When a Se vacancy with added H near the interface of amorphous HfO2 on monolayer WSe2 (1.6 Å from interface 1 in monolayer WSe2) is calculated with HSE06+D3(BJ) (remark: one site in one model; the passivant doesn't stay bonded at the defect; its depth differs with its charge; this method missed its lab check), the transition level above valence band of monolayer WSe2 (+1/0) is 0.59 eV.